Computed values

According to PBEsol on r²SCAN+rVV10 geometries, the W/o-Hf$_{0.5}$Zr$_{0.5}$O$_{2}$/W stack in short circuit ((001)-oriented Pca2_1 film, (110)-oriented metal) (8 cation planes thick, ordered alloy, bcc W strained to fit the film, abrupt single-domain model, polarization counted from cubic fluorite, with 1/2 O removed and 1/2 N added for each outermost cation at its top interface, polarized toward the top interface) (remark: the same calculation in HSE06 missed its lab check) has an n-type Schottky barrier with polarisation pointing away from the interface of 1.27 eV, an E$_{C}$ − E$_{F}$ at the interface that the polarisation points towards of 1.01 eV, a hole SBH at the interface on the tail side of the polarization vector of 2.78 eV and a hole Schottky barrier height with polarization pointing toward the interface of 3.04 eV.